Stillinger-Weber (force field) predicts that Cd2HgZnSe4 in Pm has a cell volume per atom of 26 A^3/atom. PBEsol gives MnFe2Al3 in Cmmm, no. 65 an electronic DOS in a window of about ±0.2 eV centered on the Fermi energy of 0.874 states/eV per atom, a spin polarization near the Fermi level of -65.80 %, a maximum atom-resolved spin moment of 2.291 μB, a MAE per atom (> 0 for easy axis) of -0.012 meV/atom, a MAE density (easy axis if positive) of -0.167 MJ/m³ and a mL (most magnetic element) of 0.033 μB. PET-OMAD-S (machine-learned potential) predicts that Mg3Y4Sn in R-3m, no. 166 (remark: without LO-TO splitting) has a highest-frequency Γ mode without LO–TO splitting of 223 cm⁻¹. r2SCAN predicts that RbSrCl3 in R-3, no. 148 has a heat of formation of -2.6 eV per atom. rev-vdW-DF2 predicts that β-InSe (at 0.5 GPa) has a cell volume per atom of 30 A^3/atom. rev-vdW-DF2 predicts that CdHg2S2Se in C2, no. 5 has a directional harmonic mean hole mass ⟨1/mh*⟩⁻¹ of 0.733 m_e. r2SCAN predicts that YTiPt2 in P4/mmm, no. 123 (on the lattice of YHfPt2) has a theoretical energy band gap of 0.0 eV. r2SCAN predicts that FeAu in R-3m, no. 166 (spins alternating (10-11) planes) has a cell volume per atom of 16 A^3/atom.